Computed values

We ran DFT (r2SCAN) on CaNi5In (C2/m) and found that its density of states within about 0.4 eV of the Fermi level is 0.870 states/eV per atom, its spin polarisation near the Fermi level is -37.43 % and its largest spin moment on one atom is 0.470 μB.
We ran DFT-PBEsol on Zn on the Co site (ZnCo) in BCo2SiZr (I4mm) (1 of 10 replaced) and found that its density of states within about 0.4 eV of the Fermi level is 0.575 states/eV per atom.
When rhodium(III) oxide(II) is calculated with hybrid DFT (HSE06), the volume is 10 Å³/atom.
We ran DFT-PBEsol on As5Sc6Se (C2/m) and found that its density of states within about 0.4 eV of the Fermi level is 0.217 states/eV per atom.
We ran hybrid DFT (HSE06) on N on the O site (N(O)) (site 2 of 2) in O6V2W (P42/mnm) (4.17% N-doped) (remark: doubtful: the cell isn't fully relaxed) and found that its density of states within about 0.4 eV of the Fermi level is 0.000 states/eV per atom, its net spin moment of the cell is 15 μB and its largest spin moment on one atom is 1.664 μB.
We ran DFT (r2SCAN) on the (11-20) surface plane of Ba4BrHN2 (R-3m) (t_film = 8.0 Å) and found that its surface energy is 0.4 J/m2.
We ran r²SCAN+rVV10 on the (100) surface plane of Ag2Ba4O (P21/m) (t_film = 14.6 Å) and found that its work function is 2.3 eV.
We ran DFT (r2SCAN) on a neutral Si-site vacancy (VSi) in Nb2ScSi2 (P4/mbm) (calculated in a cell of 30 atoms) and found that its density of states within about 0.4 eV of the Fermi level is 0.632 states/eV per atom.
We ran hybrid DFT (HSE06) on Ag on the Cd site (AgCd) in Cd2RaSb2 (P-3m1) (1 of 12 replaced) (remark: doubtful: it includes the strain energy of another functional's geometry) and found that its substitution energy is 0.8 eV.
When a (100) film of Au4Ag5In (about 7 Å thick (on the ordered crystal's own axes), with Li for the outermost Ag) is calculated with DFT-PBEsol, the mean distance to the nearest neighbour is 2.765 Å, the height between the outermost atoms is 5.727 Å and the distance from a replaced site to the nearest atom of the rest of the film is 2.779 Å.
We ran HSE03 on the (10-10) surface of RbAgF2 (R-3m) (7.1 Å film) and found that its ionization potential is 6.0 eV.
When Ag3Cu3Sn2 (P4mm) is calculated with DFT (r2SCAN), the density of states within about 0.4 eV of the Fermi level is 0.267 states/eV per atom.
When the (11-20) surface plane of HgSnSr (P63mc) (t_film = 9.8 Å) is calculated with DFT-PBEsol, the surface energy is 0.8 J/m2.
We ran DFT-PBEsol on a (010)-oriented slab of In3IrRh2 (thickness ≈ 13 Å, indexed as {110} in the underlying cubic cell, Tl substituted for the outermost In) and found that its density of states within about 0.2 eV of the Fermi level is 0.524 states/eV per atom.
When neutral O in an interstitial position (O(i)) in Al2Au4CuMg (R-3m) (calculated in a cell of 32 atoms) is calculated with DFT (r2SCAN), the density of states within about 0.4 eV of the Fermi level is 0.255 states/eV per atom.
We ran PET-OMat-S (machine-learned potential) on the (0001) surface plane of In2Mg3Ni2 (R-3m) (t_film = 13.9 Å) and found that its surface energy is 0.8 J/m2.
We ran DFT (r2SCAN) on Ge on the Al site (GeAl) in AlCoCuNi (F-43m) (1 of 8 replaced) and found that its density of states within about 0.4 eV of the Fermi level is 0.741 states/eV per atom.
We ran DFT (r2SCAN) on a neutral Ti interstitial (Ti(i)) in Mo3N4Ti5 (Pmm2) (24-site supercell, all Δμ = 0 relative to the elemental phases) (remark: doubtful) and found that its formation energy is 4.6 eV.
We ran r²SCAN+D3(BJ) on a neutral O-site vacancy (VO) in CaC4O4 (calcium squarate) (I41/amd) (calculated in a cell of 36 atoms) (remark: doubtful) and found that its calculated widest gap near the Fermi level is 2.058 eV.
We ran DFT-PBEsol on a neutral O-site vacancy (VO) (next to 3 Pt) in a sheet of MnO8Pt3 (calculated in a cell of 36 atoms) (remark: not the ground state) and found that its electron affinity is 6.1 eV.
When a neutral Cu-on-Al antisite defect (CuAl) (next to 11 Al, 2 Cu and 2 Pt) in Al8CuIrPt2 (C222) (calculated in a cell of 36 atoms) is calculated with DFT (r2SCAN), the mean outward shift of the defect site's first shell of neighbours is 0.018 Å and the largest shift of a host atom is 0.280 Å.
We ran DFT (r2SCAN) on Co5RhRu3 (Fmm2) and found that its magnetic moment is 1.2 μB/atom.
When Y substituting for La in LaTiPO (P4/nmm) (1 in 8) is calculated with DFT-PBEsol, the substitution energy is 0.0 eV.
We ran HSE12 on the (010) surface plane of Cd2HgTe3 (Imm2) (t_film = 13.8 Å) and found that its ionization potential is 5.7 eV.
We ran vdW-DF-cx on a sheet of ZrSe2 (R-3m) (1 layer) and found that its hole mass (harmonic mean over directions) is 0.173 m_e.
We ran hybrid DFT (HSE06) on a two-dimensional (2D) nanosheet of CrNbS5 (P21/m) (1 monolayer) and found that its calculated band gap is 0.0 eV.
We ran r²SCAN+SOC on BeCs4P2 (R-3m) and found that its calculated smallest direct gap is 1.639 eV.
When ClLaO2Pb (P21/m) is calculated with SevenNet-0+D3(BJ) (machine-learned potential), the shear modulus (Hill average) is 12.19 GPa, the Young's modulus (Hill average) is 33.14 GPa, the Poisson's ratio (Hill average) is 0.359, the longitudinal speed of sound in a polycrystal is 2.990 km/s, the transverse speed of sound in a polycrystal is 1.402 km/s and the elastic Debye temperature is 167.3 K.
When the (001) surface plane of Al12Si (Im-3) (t_film = 3.8 Å) is calculated with HISS, the work function is 3.9 eV.
When YPdAs (P63mc) is calculated with DFT-PBEsol, the formation energy is -1.2 eV/atom.
We ran HSE12s on the (11-20) surface plane of LaSF (lanthanum fluorosulfide) (P-6m2) (t_film = 4.1 Å) and found that its electron affinity is 4.9 eV.
We ran DFT-PBEsol on the (100) surface of ZrNbNiSi2 (C2/m) (8.7 Å film) and found that its work function is 3.9 eV.